Q: What does ωB97X-D3(BJ) give for the product complex of the gas-phase abstraction WBr5 + SiH3 → WBr4 + SiH3Br (triplet)?
A: The entropy change from the isolated reactants at 298 K and 1 bar is -146.3 J/(mol K), the sum of Hirshfeld charges on the atoms of the first reactant is -0.16 e and the excess of spin-up over spin-down electrons on the first reactant's atoms is 1.99.

Q: What does ωB97X-D3(BJ) give for the reactant complex of the gas-phase silylation Cu(iPr-amd) + Si2H6 → Cu(SiH3) + SiH3N(C(CH3)(NCH(CH3)2))(CH(CH3)2) (singlet; iPr-amd: N,N'-diisopropylacetamidinate)?
A: The entropy change from the isolated reactants at 298 K and 1 bar is -170.5 J/(mol K), the Cu–Si distance for the extra bond between the two reactants is 2.27 angstrom, the Mayer bond order (MBO) of the additional Cu–Si bond linking the reactants is 0.65 and the sum of Hirshfeld charges on the atoms of the first reactant is 0.11 e.

Task: estimate the ωB97X-D3(BJ) result for the post-reactive complex for Co(CH₂CHCH₂)(CO)₃ + Si₂H₆ → CoH(CO)₃ + CH₂CHCH₂SiH₂SiH₃ (ligand exchange, gas phase) (singlet spin state).
Answer: entropy change from the isolated reactants at 298 K and 1 bar -163.9 J/(mol K) and sum of Hirshfeld charges on the atoms of the first reactant -0.01 e

Q: What does ωB97X-D3(BJ) (ωB97X-V for some structures) give for an intermediate local minimum on the potential energy surface for the gas-phase addition RuO₄ + BH₃ → RuH(O)₃(BH₂O) (singlet spin state, old bonds retained alongside the new)?
A: The entropy change from the isolated reactants at 298 K and 1 bar is -131.3 J/(mol K).

Task: estimate the ωB97X-D3(BJ) result for the reactant complex of the gas-phase ligand exchange Ir(MeCp)(chd) + AlCl3 → Ir(chd)Cl + Al(MeCp)Cl2 (singlet; chd: 1,3-cyclohexadiene).
Answer: entropy change from the isolated reactants at 298 K and 1 bar -172.7 J/(mol K) and sum of Hirshfeld charges on the atoms of the first reactant 0.34 e

Task: estimate the ωB97X-D3(BJ) result for the reactant complex of the gas-phase protolysis ScBr3 + HCl → ScBr2Cl + HBr (singlet).
Answer: entropy change from the isolated reactants at 298 K and 1 bar -116.5 J/(mol K) and sum of Hirshfeld charges on the atoms of the first reactant -0.27 e

Q: What does ωB97X-D3(BJ) give for the reactant complex of the gas-phase protolysis MoO2Br2 + CH3OH → MoO2(CH3O)Br + HBr (singlet)?
A: The entropy change from the isolated reactants at 298 K and 1 bar is -152.1 J/(mol K) and the sum of Hirshfeld charges on the atoms of the first reactant is -0.14 e.

Q: What does ωB97X-D3(BJ) give for the product complex of the gas-phase silylation ScCp2Cl + SiH4 → Sc(SiH3)Cp2 + HCl (singlet)?
A: The entropy change from the isolated reactants at 298 K and 1 bar is -137.1 J/(mol K) and the sum of Hirshfeld charges on the atoms of the first reactant is 0.15 e.

Q: What does ωB97X-D3(BJ) give for the reactant complex (RC) of the protolysis SnCl₂(g) + CH₃OH(g) → Sn(CH₃O)Cl(g) + HCl(g) (singlet spin state)?
A: The entropy change from the isolated reactants at 298 K and 1 bar is -144.3 J/(mol K) and the sum of Hirshfeld charges on the atoms of the first reactant is -0.19 e.

Q: What does ωB97X-D3(BJ) give for the reactant complex of the gas-phase abstraction Ru(CH2CHCHCH2)(PhEt) + CH3 → Ru(cyclo[C(CHCH3)CHCHCHCHCH])(CH2CHCHCH2) + CH4 (doublet; PhEt: ethylbenzene)?
A: The entropy change from the isolated reactants at 298 K and 1 bar is -108.9 J/(mol K), the sum of Hirshfeld charges on the atoms of the first reactant is 0.01 e and the excess of spin-up over spin-down electrons on the first reactant's atoms is 0.03.

Task: estimate the ωB97X-D3(BJ) result for the reactant complex of the gas-phase ligand exchange Zn(C2H5)2 + AlI3 → Zn(C2H5)I + Al(C2H5)I2 (singlet).
Answer: entropy change from the isolated reactants at 298 K and 1 bar -187.4 J/(mol K), Zn–I distance for the extra bond between the two reactants 3.09 angstrom, Mayer bond order (MBO) of the additional Zn–I bond linking the reactants 0.17, C–Al distance for the extra bond between the two reactants 2.36 angstrom, Mayer bond order (MBO) of the additional C–Al bond linking the reactants 0.34 and H–Al distance for the extra bond between the two reactants 2.07 angstrom

Q: What does ωB97X-D3(BJ) give for the reactant complex of the gas-phase ligand exchange RuF5 + SiH2Cl2 → RuClF4 + SiH2ClF (quartet)?
A: The entropy change from the isolated reactants at 298 K and 1 bar is -159.0 J/(mol K), the sum of Hirshfeld charges on the atoms of the first reactant is -0.22 e and the excess of spin-up over spin-down electrons on the first reactant's atoms is 3.00.

Q: What does ωB97X-D3(BJ) give for the precursor complex for the gas-phase reaction between MoCl₅ and Si(O)(OSiH₃)₂ giving Mo(OSiCl(OSiH₃)₂)Cl₄ (doublet; second reactant: a molecular model of a silanone, which is an Si=O; surface modeled: silica)?
A: The entropy change from the isolated reactants at 298 K and 1 bar is -184.9 J/(mol K), the sum of Hirshfeld charges on the atoms of the first reactant is 0.38 e and the excess of spin-up over spin-down electrons on the first reactant's atoms is 1.01.

Q: What does ωB97X-D3(BJ) give for the reactant complex (RC) of the protolysis BCl₃(g) + HCOOH(g) → BCl₂OCHO(g) + HCl(g) (singlet spin state)?
A: The entropy change from the isolated reactants at 298 K and 1 bar is -163.3 J/(mol K) and the sum of Hirshfeld charges on the atoms of the first reactant is -0.33 e.

Task: estimate the ωB97X-D3(BJ) result for the entrance-channel complex for gas-phase MoOF₄ + Si(OH)(CH₃)(OSiH₃)₂ → MoO(OSi(CH₃)(OSiH₃)₂)F₃ + HF (singlet; second reactant: a molecular model of a silanol beside a methyl; surface modeled: a low-k organosilicate).
Answer: entropy change from the isolated reactants at 298 K and 1 bar -178.3 J/(mol K) and sum of Hirshfeld charges on the atoms of the first reactant -0.10 e

Q: What does ωB97X-D3(BJ) give for the gas-phase adduct of Pt(CH₃)₂(CO) with NH₃ preceding oxidative addition to form PtH(CH₃)₂(NH₂)(CO) (singlet spin state)?
A: The entropy change from the isolated reactants at 298 K and 1 bar is -149.0 J/(mol K) and the sum of Hirshfeld charges on the atoms of the first reactant is -0.23 e.

Q: What does ωB97X-D3(BJ) give for the pre-reactive complex of the abstraction InCl₃ + CH₃ → InCl₂ + CH₃Cl in the gas phase (2S+1 = 2)?
A: The entropy change from the isolated reactants at 298 K and 1 bar is -120.2 J/(mol K), the In–C distance for the extra bond between the two reactants is 2.53 angstrom, the Mayer bond order (MBO) of the additional In–C bond linking the reactants is 0.41, the sum of Hirshfeld charges on the atoms of the first reactant is -0.19 e and the excess of spin-up over spin-down electrons on the first reactant's atoms is 0.22.

Task: estimate the ωB97X-D3(BJ) result for the CH₃CH₂OH···SiCl(OSiH₃)₃ reactant complex on the gas-phase pathway to HCl + Si(OSiH₃)₃(OCH₂CH₃) (singlet; second reactant: a molecular model of a chloride; surface modeled: silica).
Answer: entropy change from the isolated reactants at 298 K and 1 bar -185.9 J/(mol K) and sum of Hirshfeld charges on the atoms of the first reactant 0.13 e

Task: estimate the ωB97X-D3(BJ) result for the reactant complex of the gas-phase ligand exchange RhCl(PF3)2 + BH3 → RhH(PF3)2 + BH2Cl (singlet).
Answer: entropy change from the isolated reactants at 298 K and 1 bar -147.6 J/(mol K), Rh–B distance for the extra bond between the two reactants 2.09 angstrom, Mayer bond order (MBO) of the additional Rh–B bond linking the reactants 0.76 and sum of Hirshfeld charges on the atoms of the first reactant 0.12 e

Q: What does ωB97X-D3(BJ) give for the product complex for WCl₅ + Si(NH₂)₃ → WCl₄ + SiCl(NH₂)₃ in the gas phase (triplet; second reactant: a molecular model of a K centre, which is a threefold Si with an unpaired electron; surface modeled: silicon nitride)?
A: The entropy change from the isolated reactants at 298 K and 1 bar is -180.2 J/(mol K), the W–N distance for the extra bond between the two reactants is 2.27 angstrom, the Mayer bond order (MBO) of the additional W–N bond linking the reactants is 0.45, the sum of Hirshfeld charges on the atoms of the first reactant is -0.35 e and the excess of spin-up over spin-down electrons on the first reactant's atoms is 1.94.

Task: estimate the ωB97X-D3(BJ) result for the reactant complex of the gas-phase reaction Hf(CH3O)3Cp + SiF(OH)(OSiH3)2 → Hf(OSiF(OSiH3)2)(CH3O)2Cp + CH3OH (singlet; second reactant: a molecular model of a silanol beside a fluoride; surface modeled: silica).
Answer: entropy change from the isolated reactants at 298 K and 1 bar -263.2 J/(mol K) and sum of Hirshfeld charges on the atoms of the first reactant 0.00 e

Q: What does ωB97X-D3(BJ) give for the exit-channel complex of the gas-phase MoCl₅ + SiCl₃ → MoCl₄ + SiCl₄ abstraction (2S+1 = 3)?
A: The entropy change from the isolated reactants at 298 K and 1 bar is -166.4 J/(mol K), the sum of Hirshfeld charges on the atoms of the first reactant is -0.16 e and the excess of spin-up over spin-down electrons on the first reactant's atoms is 2.00.

Q: What does ωB97X-D3(BJ) give for the post-reactive complex for ScCl₃ + AlI₃ → ScCl₂I + AlClI₂ (ligand exchange, gas phase) (singlet spin state)?
A: The entropy change from the isolated reactants at 298 K and 1 bar is -168.5 J/(mol K), the Cl–Al distance for the extra bond between the two reactants is 2.26 angstrom, the Mayer bond order (MBO) of the additional Cl–Al bond linking the reactants is 0.68 and the sum of Hirshfeld charges on the atoms of the first reactant is 0.11 e.

Task: estimate the ωB97X-D3(BJ) result for the product complex of the gas-phase protolysis Cu(Me-amd) + HCOOH → Cu(HCOO) + HMe-amd (singlet; HMe-amd: N,N'-dimethylacetamidine, Me-amd: N,N'-dimethylacetamidinate).
Answer: entropy change from the isolated reactants at 298 K and 1 bar -178.8 J/(mol K) and sum of Hirshfeld charges on the atoms of the first reactant 0.39 e